DFT results

| compound | system | method | result |
|---|---|---|---|
| tetragonal (P42/nmc) HfO2 with Lu on 3.12% of the cation sites and Ta on 3.12% of the cation sites | stress-free, one quasi-random Hf30LuTaO64 cell | r2SCAN+rVV10 | average AIM (Bader) charge of Lu 2.23 e; average AIM (Bader) charge of Hf 2.74 e; average AIM (Bader) charge of Ta 3.02 e; average AIM (Bader) charge of O -1.37 e |
| Lu-substituted polar orthorhombic Hf₀.₅Zr₀.₅O₂ with Lu on 6.25% of cation sites and 1.56% of the O sites vacant to compensate it | (111) film, 0% biaxial strain, one Hf₁₅Zr₁₅Lu₂O₆₃ SQS | r2SCAN+rVV10 | average AIM (Bader) charge of Lu 2.21 e; average AIM (Bader) charge of Hf 2.73 e; average AIM (Bader) charge of Zr 2.69 e; average AIM (Bader) charge of O -1.36 e |
| Hf₀.₅Zr₀.₅O₂ in the tetragonal P42/nmc phase with 12.5% lutetium and 12.5% tantalum substitution on the cation sublattice | zero pressure, one Hf₁₂Zr₁₂Lu₄Ta₄O₆₄ SQS | r2SCAN+rVV10 | average AIM (Bader) charge of Lu 2.24 e; average AIM (Bader) charge of Hf 2.74 e; average AIM (Bader) charge of Zr 2.70 e; average AIM (Bader) charge of Ta 3.00 e; average AIM (Bader) charge of O -1.35 e |